Crystal	System	Theory	Remark	Log10 of the uptake rate on W(110) over that on SiO2 (150 °C)	Log10 of the uptake rate on W(110) over that on SiO2 (250 °C)
clean W(110) vs. amorphous SiO2 with 4.1 OH/nm²	initial uptake of Hf(NO3)4 after the inhibitor (dimethylamino)trimethylsilane (100 Pa; a full layer wherever it stays), precursor partial pressure 10 Pa	transition-state theory on optB88-vdW//r²SCAN+rVV10 (no better than guessing on published processes)	r2SCAN+rVV10 missed its lab check on sticking probabilities; first steps on ideal surfaces, not a film's selectivity; one patch of a glass that a learned potential made; the slab has a lower form; this approach missed its lab check on selectivity; uptake on SiO2 may be too high; uptake on W(110) may be too high	19.8	17.2